Calculated properties

Crystal	System	Method	Mean bromine-hafnium bond length to the surface before the kick [angstrom]	Bader charge on the kicked Br atom before the kick [e]	Mean Bader charge on the bonded Hf neighbors before the kick [e]
aminated monoclinic HfO2(001), with 3.8 bridging NH2 and 3.8 bridging OH per nm², then modified (NH2 replaced by Br: 2.8 per nm²)	recoil ejection of Br from the surface, momentum imparted along the outward normal to Br lying 0.15 Å below the uppermost atom and held to the surface by 2 Br-Hf bonds, 1.06 nm² surface cell at 0 K	r2SCAN	3.08	-0.67	2.58